{"formula": "defect complex of Fe_Ga and H near the interface of amorphous Al2O3 on amorphous InGaZnO4", "case": "2.3 angstroms inside the InGaZnO4 (amorphous) from interface 1", "xc": "r2SCAN meta-GGA", "remark": "one site in one model; the glass itself may hold the carrier; the same calculation in HSE06 missed its lab check", "thermodynamic transition level ε(+2/+1) relative to the valence band maximum of amorphous InGaZnO4 [eV]": 0.66}
{"formula": "missing O atom near the interface of amorphous HfO2 with amorphous InGaZnO4", "case": "2.4 angstroms inside the InGaZnO4 (amorphous) from interface 1", "xc": "HISS", "remark": "one site in one model; a metastable level in HSE06; the glass itself may hold the carrier; includes a wider rearrangement of the stack; the same calculation in HSE06 missed its lab check", "thermodynamic transition level ε(+1/0) relative to the valence band maximum of amorphous InGaZnO4 [eV]": 2.94}
{"formula": "oxygen vacancy near the a-SiO2/a-InGaZnO4 interface (model 2)", "case": "within a-SiO2, 1.7 Å beyond interface 1, first shell of 2 Si", "xc": "TASK", "remark": "one site in one model; a metastable level in HSE06; a nearby site is lower; a lower state of another sort isn't counted; includes a wider rearrangement of the stack; not converged with the cell's size; the same calculation in HSE06 missed its lab check", "thermodynamic transition level ε(+2/+1) relative to the valence band maximum of amorphous InGaZnO4 [eV]": 1.88, "thermodynamic transition level ε(+1/0) relative to the valence band maximum of amorphous InGaZnO4 [eV]": 0.72}